DFT results

Task: estimate the r2SCAN+rVV10 result for TlGeTe2 [P21/c].
Answer: elastic shear modulus 11 GPa and Young's modulus of elasticity 27 GPa

Task: estimate the DFT-r2SCAN result for ScZr2N3 [Immm].
Answer: Drude plasma frequency calculated with r2SCAN 6.94 eV, ρ(300 K) for 8 nm × 8 nm wire from r2SCAN 20.2 μΩ-cm, r2SCAN electron-phonon resistivity at 77 K in the Ziman approximation 0.82 μΩ-cm, r2SCAN Drude scattering time τ at 300 K 7.8 fs, phonon-limited TCR at 300 K 0.462 % per K and resistivity anisotropy ρ_max/ρ_min (r2SCAN) 1.42

Q: What does DFT-r2SCAN give for the (1 0 1) Re₂GaAlSi₂ surface [P4mm] (remark: may be polar)?
A: The surface formation energy is 2.54 J/m2.

Task: estimate the r2SCAN, for the best-conducting or the mean polarisation result for Sc₂SbBr₂ [P3̄m1].
Answer: photon energy at which the interband ε2 reaches 1 for the best-conducting or the mean polarization 0.79 eV

Q: What does r2SCAN+rVV10 give for CsMn3AuTe4 [Ima2]?
A: The mass density is 5.48 g/cm3, the energy relative to competing phases is 23 meV atom⁻¹ and the E_coh is 3.43 eV/atom.

Q: What does DD-r2SCANH with spin-orbit coupling give for 2H-zinc(II) sulfide?
A: The minimum direct energy gap less the fundamental gap with the dielectric-dependent hybrid DD-r²SCANH is 0.00 eV.

Q: What does Boltzmann equation in r2SCAN give for Cs₂TlCuGeTe₄ [P2₁2₁2₁] (temperature: 300)?
A: The r2SCAN Boltzmann-equation mean phonon linewidth relative to frequency at 300 K is 11.13 %.

Task: estimate the DFT-r2SCAN result for YInSiO₄ [Pnma].
Answer: mass density 4.79 g/cm3, energy relative to competing phases 146 meV atom⁻¹ and E_coh 6.05 eV/atom

Q: What does r2SCAN, from the Fermi surface give for Sc₃S₄ [Cmmm]?
A: The average unscreened plasma frequency is 3.70 eV.

Q: What does DD-r2SCANH with spin-orbit coupling give for ZnAlAsSe [R3m]?
A: The theoretical band-gap energy is 2.64 eV.

Task: estimate the DFT-r2SCAN result for Mn₂Ru₆N [P3̄m1].
Answer: magnetization M 0.00 μB/atom

Task: estimate the DFT-r2SCAN result for BiGaO₃ [Pmc2₁].
Answer: algebraically smallest principal piezoelectric strain constant under a polar-axis field -7.4 pC/N, maximum shear piezoelectric coefficient 82.6 pC/N and maximum thickness-shear electromechanical coupling coefficient k² 28.7 %

Q: What does r2SCAN+rVV10 give for Cu₃PSe₂S₂ [Pmn2₁]?
A: The bulk modulus K is 83 GPa.

Q: What does r2SCAN+rVV10 give for Rb₂BrCl₅ [P2₁/m]?
A: The formation energy per atom is -1.30 eV/atom.

Task: estimate the DFT-r2SCAN result for Mg4HfN4 [P-1].
Answer: bulk modulus K 118 GPa

Task: estimate the DFT-r2SCAN result for BeTiGeO5 [Pnma].
Answer: theoretical band-gap energy 2.85 eV